monoclinic S6 Te2 Zr1 (#12); r2SCAN+D3(BJ); minimum distance from Zr to its nearest neighbors 2.569 Å; distance from Zr to its farthest first-shell neighbor 2.589 Å